Simulation summary

crystal	theory	largest single-site spin moment (m<sub>max</sub>) [μ_B]
sarcopside-type Ni<sub>3</sub>P<sub>2</sub>O<sub>8</sub>	HSE06	1.757